Simulation summary

CaBi₂ZrO₆ in R3, Cd(Bi) (site 2 of 2), 1 out of 8 by DFT (LDA) → theoretical widest band gap in the vicinity of the Fermi level 2.968 eV, theoretical electronic gap between occupied and empty levels 0.000 eV
HfRe₃S₄Te₄ in R3m, neutral V(S) (next to 1 Hf and 2 Re), relative to the pure elements, supercell of 24 atoms by optB86b-vdW (remark: doubtful: it includes the strain energy of another functional's geometry) → E_f 3.76 eV
Sc₂InN₃ in P4/nmm, (100)-oriented surface, 6.4 Å thin film by DFT-PBEsol → E_surf 2.30 J m-2
HfWN in P3m1, neutral Hf vacancy, 27-atom cell, from the pure elements by DFT-HSE06 (remark: doubtful: it includes the strain energy of another functional's geometry) → E_f 3.08 eV
YScO₃ in Pmn2₁ by DFT-HSE06 → Debye temperature from elastic constants 483.2 K
ScAl₅N₆ in P31m by DFT-PBEsol → formation energy -1.49 eV/atom
CsSrSb in P4/nmm by optB88-vdW → Voigt–Reuss–Hill shear modulus 7.11 GPa, isotropic Young's modulus in the Voigt–Reuss–Hill (VRH) scheme 18.66 GPa, single-crystal elastic constant C11 30.64 GPa, single-crystal elastic constant C12 6.31 GPa, single-crystal elastic constant C13 11.82 GPa, single-crystal elastic constant C33 27.60 GPa
SrCrNiP₂ in I4̄m2, Ti(Cr), 1 out of 5 by DFT-r2SCAN → lattice constant a 3.842 Å, lattice parameter c 12.20 Å, avg. dopant–NN distance (4 neighbors) 2.366 Å, per-atom volume change ΔV/V_0 4.497 %
double perovskite MgLa₂GeO₆, Bi(Ge), 1 out of 7 by r2SCAN+rVV10 → total magnetic moment per cell 1 μB, largest on-site spin moment 0.187 μB
Ba₆Ge₂O in P2₁/c, Cl(O), 1 out of 4 by DFT-PBEsol (remark: doubtful: the moment doesn't fit the electron count, so bands are partly filled on this k-mesh) → total magnetic moment per cell 0.744 μB, largest on-site spin moment 0.015 μB
CaTiO₃ in R3̄, neutral Ca(Ti), 40-atom host supercell by HSE12s (remark: doubtful) → theoretical widest band gap in the vicinity of the Fermi level 2.795 eV; vs experiment: undoped CaTiO3 (Pnma): band gap = 3.5 eV (powder)
Pb₄CdS₃Se₂ in I4mm, (100)-oriented surface, 4.2 Å thin film by DFT-r2SCAN → average nearest-neighbor distance 2.705 Å, film thickness t from the outermost nuclear positions 5.164 Å, minimum interatomic distance 2.611 Å
HfRuSb in F-43m, neutral Hf-on-Sb antisite, 24-atom cell by DFT-PBEsol → mean density of states in a window of roughly ±0.4 eV centred on E_F 0.835 states/eV per atom
SrMg₅In₂ in Immm, neutral In(Mg) (9-fold site), relative to the pure elements, supercell of 24 atoms by DFT-HSE06 (remark: doubtful: it includes the strain energy of another functional's geometry) → E_f -0.24 eV
Ta₂WMoS₈ in P3m1, Y(Ta) (site 1 of 2), 1 out of 6 by DFT-r2SCAN (remark: doubtful: it includes the strain energy of another functional's geometry) → substitution energy 0.42 eV
Ni3CuAl2 in Cmmm, (100) surface, 6.9 Å film by HSE12s → theoretical energy gap 0.00 eV
MnPd₂O₆ in P3̄1m, neutral V(O), 27-atom host supercell by r2SCAN+rVV10 → mean outward displacement of first-shell atoms from the defect site -0.006 Å, maximum atomic displacement in the host lattice 0.117 Å
TaW₄S₉Te in R3m, neutral Fᵢ, relative to the pure elements, supercell of 45 atoms by PET-MAD-S 1.6 (machine-learned potential) (remark: doubtful: it includes the strain energy of another functional's geometry) → E_f -0.71 eV
ZrPt₄S₅Se₅ in Cm, 2D slab, thickness 1 layer by HSE06+D3(BJ) (remark: doubtful: it includes the strain energy of another functional's geometry) → formation energy -0.55 eV/atom
Hf₄GeC₂P in P6̄m2 by DFT-HSE06 → theoretical energy gap 0.00 eV
ZnVO₃ in P1̄, (001)-oriented surface, 19.9 Å thin film by vdW-DF-C09 → magnetic moment per atom 0.20 μ_B/atom
GaBi3 in Pm-3m by DFT-HSE06 → mean density of states in a window of roughly ±0.4 eV centred on E_F 0.438 states/eV per atom
YScIn2N4 in P4mm, (110) surface, 9.4 Å film by DFT-HSE06 → E_surf 0.90 J m-2
Pt₂Ni₃Cu in P4/mmm by DFT-HSE06 (remark: doubtful) → atomic volume 13.0 Å^3/atom